Calculated properties

When a Zr2HfSiC4(11-20) slab [P3m1] (8.6 Å film) is calculated with vdW-DF2 (remark: doubtful: it includes the strain energy of another functional's geometry), the γ_surf is 1.29 J m-2.